DFT results

BaGa2Al2 (I4/mmm) by r²SCAN -> volume per atom 23.1 Å³/atom
Y6CoSe5 (C2/m) by r²SCAN -> resistivity–mean free path product along the worst axis 74.3 ×10⁻¹⁶ Ω m², spin polarisation of the current -100 %
SrMnGe2S6 (#15) by HSE06 -> computed electronic band gap 2.86 eV
Zr5AgPb3 (P63/mcm) by r²SCAN -> absorptive part of the interband relative permittivity at 0.5 eV 43, absorptive part of the interband relative permittivity at 0.75 eV 25, absorptive part of the interband relative permittivity at 1 eV 26, absorptive part of the interband relative permittivity at 1.25 eV 26, absorptive part of the interband relative permittivity at 1.5 eV 22, absorptive part of the interband relative permittivity at 2 eV 18